{"formula": "Zn32CTe24Se8", "sg": "Cmm2", "case": "spin-unpolarized", "xc": "r2SCAN+rVV10", "density [g/cm³]": 5.60, "cohesive energy [eV/atom]": 2.71}
{"formula": "CuFeO3(0001) surface", "sg": "R-3", "xc": "r2SCAN+U", "surface energy [J/m²]": 1.17}